InAlN2 (space group P3m1), (11-20) surface, 8.3 Å film by HSE06@PBE -> E_vac − E_CBM 4.03 eV
InAs, (110) surface slab, slab thickness of about 11 Å by DFT (PBE) -> E_vac − E_CBM 4.16 eV
(10-10)-oriented wurtzite CdS surface, 14.5 Å slab by PBE+D3 -> E_vac − E_CBM 4.62 eV; vs expt.: CdS (P63mc): electron affinity = 4.5 eV (n-type)
antifluorite Li2S (space group Fm-3m), (110) surface, 8.1 Å film by DFT (PBE) -> E_vac − E_CBM 1.80 eV
(11-20)-oriented Ga2In3P2As3 surface (space group No. 160), 8.2 Å slab by DFT (PBEsol) -> E_vac − E_CBM 3.98 eV
Al2TeSe (space group No. 160), two-dimensional crystal, 2-layer-thick film by HSE06@PBE (remark: doubtful) -> E_vac − E_CBM 3.50 eV
GeSiO4 (space group Cmmm), (010) surface, 9.2 Å film by PBE0@PBE -> E_vac − E_CBM 4.59 eV
BN, silicon substituting for boron in a sheet, 1 of 16 replaced by DFT (PBE) (remark: doubtful) -> E_vac − E_CBM 2.91 eV
(110)-oriented chalcopyrite SnMgAs2 surface, 4.3 Å slab by DFT (PBE) -> E_vac − E_CBM 4.15 eV
(11-20)-oriented HgCdSeTe surface (space group No. 156), 4.6 Å slab by DFT (PBE) -> E_vac − E_CBM 3.81 eV
Si2N2O (space group Cmc21), (010) surface, 11.1 Å film by hybrid DFT (HSE06) -> E_vac − E_CBM 3.06 eV
karrooite (Ti2MgO5) (space group No. 63), (001) slab, 10.1 Å slab by DFT (LDA) -> E_vac − E_CBM 4.40 eV
(110)-oriented zinc-blende InSb surface (space group No. 216), 6.9 Å slab by DFT (LDA) -> E_vac − E_CBM 4.53 eV; vs expt.: electron affinity = 4.59 eV (single crystal, (110) face, photoelectric threshold minus gap)
wurtzite ZnO (space group P63mc), (10-10) surface, 5.6 Å film by DFT (PBE) -> E_vac − E_CBM 4.50 eV; vs expt.: electron affinity = 4.6 eV (single crystal, (10-10) face, sputtered and annealed, extrapolated to time zero after annealing, ARUPS)
(11-20)-oriented SnSi5 surface (space group No. 156), H-passivated thin film, t = 4.0 Å by PW91 -> E_vac − E_CBM 3.09 eV
(11-20)-oriented BiNbLi2O6 surface (space group No. 148), 5.2 Å slab by HSE06@PBE -> E_vac − E_CBM 5.32 eV
MgZnO2 (space group P3m1), (11-20) surface, 8.2 Å film by DFT (PBE) -> E_vac − E_CBM 3.33 eV
InGaSSe (space group Cm), sheet, 1 layer by PBE+D3(BJ) (remark: doubtful) -> E_vac − E_CBM 4.12 eV
Sn3TiS7Se, two-dimensional crystal by DFT (r2SCAN) -> E_vac − E_CBM 6.01 eV
(001)-oriented TiGe2O6 surface (space group No. 15), 5.2 Å slab by DFT (r2SCAN) -> E_vac − E_CBM 4.57 eV
Ge2SiN4 (space group P21/m), (010) surface, 6.0 Å film by HSE06@PBE -> E_vac − E_CBM 4.47 eV
4H-SiC (space group P63mc), (10-10) surface, 5.4 Å film, hydrogen-capped by HSE06@PBE -> E_vac − E_CBM 1.52 eV
(111)-oriented beta-PbF2 surface, 3.5 Å slab by DFT (PBE) -> E_vac − E_CBM 3.30 eV
In2SeS (space group No. 160), two-dimensional crystal, 1 monolayer by r²SCAN+rVV10 (remark: doubtful) -> E_vac − E_CBM 4.44 eV